Calculated properties

According to r2SCAN+rVV10 on r2SCAN geometries, an Ir atom inserted into amorphous Al₂SiO₅ (net charge +1, mean of the cells) (remark: not checked against measurements; a learned potential made the glass; a saddle is unconfirmed) has a barrier to migrate 10 Å from its lowest site of 2.54 eV.

According to DD-PBE0 on r2SCAN geometries, an extra Ag atom in amorphous Al3O3N (charge 0, mean over cells) (remark: not checked against measurements; a learned potential made the glass) has a barrier to migrate 10 Å from its lowest site of 2.33 eV.

At the r2SCAN+rVV10 on r2SCAN geometries level, an extra Ta atom in amorphous In2O3 (charge +5, mean over cells) (remark: not checked against measurements; a learned potential made the glass; a saddle is unconfirmed; a lower path may be missing) shows a barrier to migrate 10 Å from its lowest site of 7.59 eV.

According to PBEsol on r2SCAN geometries, an isolated Rh atom dissolved in a-SiO₂ (OH:Si = 1:6) (net charge +1, mean of the cells) (remark: not checked against measurements; the glass is a bond-switching model) has a barrier to migrate 10 Å from its lowest site of 0.88 eV.